Computed values

Compound & Symmetry & Case & Functional & Remark & ⁴⁷Ti anisotropic hyperfine coupling b (A∥ = a + 2b) [MHz] \\
\hline
monoclinic HfO$_{2}$ & P2$_{1}$/c & O monovacancy next to a Ti atom occupying a Hf lattice site ($\mathrm{V_{O}}$–$\mathrm{Ti_{Hf}}$), charge -1, spin 1/2, on the O site with 3 Hf at a mean 2.08 Å, about C1 symmetry, nucleus: Ti with 6 O at 2.04 to 2.41 Å, part of the defect and with the most spin & r²SCAN on HSE06 geometries & transition-metal guests' couplings missed their lab check; the orbital term is left out, and may be large; in a test radical the isotropic part was over 25% off the all-electron value & 12.4 \\